First-principles data

When a neutral P vacancy (V_P) (site 2 of 4) in AsGa3In2P4 (Imm2, #44) (30-atom host supercell) is calculated with HSE06 hybrid DFT, the calculated widest gap in the density of states around EF is 0.567 eV and the calculated E_gap (HOMO-LUMO) is 0.000 eV.